First-principles data

r2SCAN gives La2MgFe2 (space group Cmmm) an elastic constant (C11) of 73.5 GPa, an elastic constant (C12) of 30.5 GPa, an elastic constant (C13) of 38.2 GPa, an elastic constant (C22) of 65.1 GPa, an elastic constant (C23) of 22.5 GPa and an elastic constant (C33) of 56.2 GPa.
r2SCAN gives La2Th (space group No. 139) a unscreened plasma energy of free electrons of 4.62 eV, a least unscreened plasma energy over polarisations of 4.25 eV, a lowest plasmon of 10.68 eV, a plasmonic quality −ε1/ε2 at 633 nm of 0.73, a sunlight absorbed by an opaque piece of 26 % and a daylight through a 10 nm film of 15 %.
r2SCAN predicts that Zr2Ir2Al (space group No. 71) has a resistivity times mean free path along worst axis of 19.1 ×10⁻¹⁶ Ω m².
r2SCAN predicts that Ti6CoRh5 (space group No. 65) has a largest spin moment within a sphere of 1.63 μB.
r2SCAN predicts that MgHfRuRh (space group No. 216) has a bulk modulus of 171 GPa.
r2SCAN predicts that Sr3Ni2Cu2As4 (space group P-3m1) has an interband ε2 (3 eV) of 8.9 and an interband ε2 (5 eV) of 6.7.
r²SCAN+rVV10 predicts that Rb2AgVS4 (space group No. 70) has a quadrupole coupling size (S) of 6.89 MHz and a highest NQR line (S) of 3.89 MHz.
r2SCAN predicts that LiSrTa2O6F (space group No. 74) has an energy above hull of 30 meV/atom, a cohesive energy of 6.63 eV/atom, a density of 6.64 g/cm³ and a formation energy with spin-orbit coupling of -3.241 eV/atom.
r²SCAN+rVV10 predicts that Cd(NH2)I (space group No. 51) has an electrons per atom (filled shells, Cd 4d) of 10, a band centre from the valence band top (filled shells, Cd 4d) of -7.55 eV, an electrons per atom (filled shells, N 2p) of 4.5, a band centre from the valence band top (filled shells, N 2p) of -4.23 eV, an electrons per atom (filled shells, H 1s) of 0.4 and a band centre from the valence band top (filled shells, H 1s) of -6.34 eV.
r²SCAN+rVV10 shifted to the HSE06 gap predicts that BaAgAuGeSe4 (space group C2) has a refractive index at long wavelengths of 2.73, an electronic permittivity of 7.47, a refractive index at 589 nm of 3.08, a birefringence at long wavelengths of 0.211, a birefringence at 589 nm of 0.338 and an onset of direct absorption at 1 per μm of 1.97 eV.
r2SCAN gives NbV3W (space group C2/m) a plasma frequency of 4.87 eV, a rms Fermi velocity of 3.30 ×10⁵ m/s, a resistivity times mean free path of 7.69 ×10⁻¹⁶ Ω m², a lowest plasma frequency of 4.41 eV, a highest plasma frequency of 5.16 eV and a resistivity times mean free path along best axis of 7.00 ×10⁻¹⁶ Ω m².
r2SCAN gives K4Bi2O5 (space group No. 2) an elastic constant (C45) of -1.2 GPa, an elastic constant (C46) of 0.0 GPa and an elastic constant (C56) of -0.2 GPa.
r2SCAN predicts that VFe4Pt5 (space group No. 123) has an energy of formation of -0.4 eV per atom.
r2SCAN predicts that Ba2Ir3AgSn4 (space group P-4m2) has a resistivity times mean free path along worst axis of 52.9 ×10⁻¹⁶ Ω m².
r2SCAN gives TiTaNbW (space group F-43m) a shear modulus of 51.0 GPa, a Young's modulus of 140 GPa, a Poisson ratio of 0.38, a density of 12.3 g/cm³, a hydrostatic bulk modulus of 192 GPa and a universal anisotropy index of 0.13.
r²SCAN + spin-orbit coupling predicts that Na3ScSb2S6 (space group C2/m) has a valence spin splitting of 0.00 meV, a valence spin splitting coefficient α of 0.00 eV Å, a conduction spin splitting of 0.00 meV and a conduction spin splitting coefficient α of 0.00 eV Å.